trigonal Cd4S3Se [P3m1, #156] by r²SCAN => bulk elastic modulus 58 GPa
WN [P-6m2], on the lattice of NbN by PET-OMat-S (machine-learned potential) => Voigt–Reuss–Hill shear modulus 88.32 GPa, polycrystalline Young's modulus (Hill) 237.8 GPa, elastic stiffness coefficient c11 416.6 GPa, elastic stiffness coefficient c12 119.3 GPa, elastic stiffness coefficient c13 201.7 GPa, elastic stiffness coefficient c33 475.0 GPa; vs experiment: unstrained WN (phase not stated): Young's modulus = 390 GPa (single crystal)